First-principles data

GaN: GaN with 1 C, 1 O and 1 H added, and 2 Ga and 1 N removed, structure 49df2c
functional: r2SCAN meta-GGA
energy relative to the starting structure: -15.81 eV

Si: silicon with 2 Si added, in charge state +2, structure 534862
functional: r2SCAN meta-GGA
energy relative to the starting structure: -0.88 eV

Al2O3: α-Al2O3 with 2 C, 1 O and 1 Si added, and 3 Al removed, in charge state +1, structure 1e4a0c
functional: r2SCAN meta-GGA
energy relative to the starting structure: -0.43 eV

HfO2 in the polar orthorhombic phase after addition of 1 C and 1 Zr and removal of 1 Hf and 2 O (q = +2, structure 62323a)
functional: PBEsol
energy relative to the starting structure: -0.03 eV

SiC: 4H-SiC with 1 O added, and 2 C and 1 Si removed, in charge state +2, structure 20e6bd
functional: PBEsol
energy relative to the starting structure: -2.97 eV

AlN: AlN with 2 B and 1 Si added, and 2 Al removed, in charge state +2, structure 5457f5
functional: PBEsol
energy relative to the starting structure: -0.49 eV

ZrO2: monoclinic ZrO2 with 3 C and 1 H added, and 2 O removed, in charge state +1, structure c08b47
functional: PBEsol
energy relative to the starting structure: -0.76 eV

BN: monolayer hexagonal BN with 2 N removed, structure 139919
functional: PBEsol
energy relative to the starting structure: -3.37 eV

SiO2: α-quartz with 3 C added, structure 6b2c42
functional: r2SCAN meta-GGA
energy relative to the starting structure: -6.58 eV

Cu: the Cu(111) surface with 2 C and 3 O added, structure 8f0069
functional: r2SCAN meta-GGA
energy relative to the starting structure: -0.68 eV